Computed values

MgGe₂Sn₂O₅ in Cm by HSE06 -> calculated Eg 2.27 eV
In₃Se₂S in P3m1, at 6 GPa by HSE06+D3 -> average volume per atom 24.9 A^3/atom